DFT results

Within HSE, Cd_Si in diamond cubic Si (Fd-3m, #227) (charge -1, spin 1/2, about Cs symmetry, nucleus: Si with 4 Si at 2.34 to 2.36 Å, 6.12 Å from the atom with the most spin) (remark: sensitive to the k-mesh; the isotropic part lacks core polarization) is found to have an isotropic ²⁹Si hyperfine coupling a of -8.31 MHz and an axial ²⁹Si hyperfine coupling b (A∥ = a + 2b) of -2.84 MHz.